DFT results

HSE06 gives HfCuCd (P4/nmm) a volume of 18.9 Å³ per atom. PBEsol predicts that TiTaMoRu3 (P3m1) has a volume of 14.8 Å³ per atom. HSE06 predicts that Zr3GaC (Pm-3m, cubic) has a volume of 18.0 Å³ per atom. SevenNet-l3i5 (machine-learned potential) predicts that AgHg2InSe4 (I-42m, tetragonal) has a volume of 30.0 Å³ per atom.